Computed values

At the optB88-vdW level, a neutral Zn vacancy (next to 1 Se and 3 Te) in Zn2SeTe [P3m1] (under +3% of biaxial strain in the (0001) plane, 36-atom cell, from the pure elements) (remark: doubtful: it includes the strain energy of another functional's geometry) shows a formation energy of 2.17 eV.
According to LDA, the neutral H interstitial in Sn₃La₅ [P6₃/mcm] (32-atom supercell, La-rich conditions) (remark: doubtful: it includes the strain energy of another functional's geometry) has a formation energy of -1.00 eV.
According to GGA-PBE, a neutral Se-site vacancy in zinc-blende CdSe (32-atom supercell, Se-rich conditions) has a formation energy of 2.94 eV.
At the r²SCAN level, a neutral Sn-site vacancy in SnAl₃Ni₄ [Im3̄m] (supercell size: 32 atoms, reference: pure elements) (remark: doubtful) shows a formation energy of 1.27 eV.
According to MACE-MPA-0 (machine-learned potential), a neutral Ru-on-Al antisite in Al₂Ru [I4/mmm] (-0.5% biaxial (001) strain, 27-atom supercell, Ru-rich conditions) has a formation energy of 0.39 eV.
At the AM05 level, a neutral F interstitial in rock-salt PbSe [Fm-3m] (32-atom cell, Pb-rich) (remark: doubtful: it includes the strain energy of another functional's geometry) shows a formation energy of -1.74 eV.
At the optB86b-vdW level, a neutral Ru-on-Te antisite in pyrite-type RuTe₂ (24-atom supercell, Te-rich conditions) (remark: doubtful: it includes the strain energy of another functional's geometry) shows a formation energy of 4.51 eV.
At the r²SCAN level, a neutral Li interstitial in InAlN2 [R-3m] (under -0.5% of biaxial strain in the (0001) plane (on the ordered crystal's own axes), 28-atom cell, from the pure elements) (remark: doubtful: it includes the strain energy of another functional's geometry) shows a formation energy of 3.85 eV.